Crystal & Symmetry & Case & Theory & Result \\
\hline
GeSiSn & P-3m1, trigonal & - & HSE & formation energy 0.2 eV/atom \\
Hf4Al3 & P6/mmm & +3% biaxial strain in the (0001) plane & GGA-PBEsol & density of states within about 0.2 eV of the Fermi level 0.426 states/eV per atom; energy relative to the unstrained cell 27.33 meV/atom; mean in-plane stress, positive in tension 7.505 GPa \\